Simulation summary

Task: estimate the r2SCAN result for BiCd₂O₆Sb (space group R3, No. 146) (at T = 300 K).
Answer: κL 2.7 W/(m·K), isotopically pure κph 2.7 W/(m·K), lattice thermal conductivity at a crystallite size of 100 nm 1.9 W/(m·K), thermal diffusivity of the lattice 1.1 mm²/s, volumetric heat capacity at constant volume 2.47 MJ/(m³ K) and heat-capacity-weighted mean anharmonic linewidth relative to frequency (%) 4.3

Task: estimate the r2SCAN+SOC result for electron transport in Nd₂O₂Se (space group P3̄m1, No. 164).
Answer: S (900 K, doping 1e+18 cm⁻³) -638 μV K⁻¹, S (900 K, doping 1e+19 cm⁻³) -441 μV K⁻¹, S (900 K, doping 1e+20 cm⁻³) -248 μV K⁻¹ and S (900 K, doping 1e+21 cm⁻³) -93 μV K⁻¹

Task: estimate the r2SCAN and r2SCAN+rVV10 result for BaBiFMg (space group P4/nmm, No. 129).
Answer: ωLO,max 300 cm^-1

Task: estimate the r2SCAN result for H₆O₁₂P₃Sc (space group R3c, No. 161).
Answer: high-frequency dielectric constant 2.33, vibrational part of the static dielectric constant 2.82, optical refractive index 1.53, birefringence 0.032, normal-incidence reflectivity from ε∞ 0.044 and αe 19.0 Å³ per formula unit

Task: estimate the r2SCAN result for FeNiSb₂Zr₂ (space group R3m, No. 160) (at T = 300 K).
Answer: ω at 50% κph accumulation (100 nm grains) 111 cm^-1 and ω at 90% κph accumulation (100 nm grains) 170 cm^-1

Q: What does r2SCAN+rVV10 give for AsS₃Sr (space group P2₁/c, No. 14) (remark: without LO-TO splitting)?
A: The top zone-centre optical mode is 450 cm^-1.

Q: What does r2SCAN give for N₂Sr₂Zn (space group I4/mmm, No. 139)?
A: The position of the strongest Raman peak is 670 cm^-1, the % of total integrated Raman intensity in the dominant peak is 67, the Raman scattering efficiency of the most intense mode is 1600 ×10⁻⁹ per cm per sr, the total Raman scattering efficiency is 2400 ×10⁻⁹ per cm per sr and the ⟨ε∞⟩ is 5.62.

Task: estimate the r2SCAN result for C₄FeHgN₄S₄ (space group I4̄, No. 82).
Answer: isochoric specific heat capacity (298 K) 0.533 J/(g K)

Q: What does HSE06+SOC give for Cu2HgSiSe2S2 (space group C2)?
A: The undoped Seebeck coefficient along the best-conducting direction at 600 K is -352 μV K⁻¹, the undoped Seebeck coefficient along the best-conducting direction at 900 K is -356 μV K⁻¹, the intrinsic Seebeck coefficient along the second most conductive axis at 600 K is -606 μV K⁻¹, the intrinsic Seebeck coefficient along the second most conductive axis at 900 K is -411 μV K⁻¹, the S (undoped, third-best conducting axis, 600 K) is -793 μV K⁻¹ and the S (undoped, third-best conducting axis, 900 K) is -433 μV K⁻¹.

Task: estimate the r2SCAN+SOC result for hole carriers in AlNbO₄ (space group P2/c, No. 13).
Answer: maximum PF/τ at 300 K 22 ×10¹⁰ W/(m K² s), maximum PF/τ at 600 K 45 ×10¹⁰ W/(m K² s) and maximum PF/τ at 900 K 53 ×10¹⁰ W/(m K² s)

Task: estimate the r2SCAN result for FLaO₃Si (space group P6̄2c, No. 190) (at T = 600 K).
Answer: cutoff frequency for 50% of the phonon heat transport 53 cm^-1 and cutoff frequency for 90% of the phonon heat transport 362 cm^-1

Task: estimate the r2SCAN result for Al₈Fe₄Sc (space group I4/mmm, No. 139).
Answer: average second-order on-site IFC of Sc atoms 101 N/m, average second-order on-site IFC of Fe atoms 182 N/m and average second-order on-site IFC of Al atoms 137 N/m